Calculated properties

[HSE06 ΔSCF on r2SCAN+rVV10 geometries] hydroxylated α-Al2O3(0001) termination with 15.3 μ-OH/nm², C atom (in a molecule with no bond to the surface; bonded to N and 3 C; one of 2 alike) of intact adsorbed SiH2(NHtBu)2, adsorption density 0.73 nm⁻² (remark: its lab check passed, but had no case like this): C 1s BE (vs. E_vac of the adsorbate-free surface, one-point calibration to experiment) = 290.70 eV